A random alloy of MnCrB [I4/mcm] was studied in r2SCAN meta-GGA, where its ΔEf equals -0.24 eV/atom.
NbRhS4 [Pmn21] was studied in r2SCAN+rVV10, where its ΔEf equals -0.92 eV/atom.
Within r2SCAN meta-GGA, a random alloy of ZnxCd1−xTiO3 (x = 0.25) [R-3] is found to have a ΔEf of -2.56 eV/atom.
Within r2SCAN+rVV10, In2CuAsSe2 [I-4m2] is found to have a ΔEf of -0.47 eV/atom.